Simulation summary

Calculations on H₄AlNF₄ (space group I4/mcm) with DFT (LDA) yield a formation energy of -2.26 eV/atom.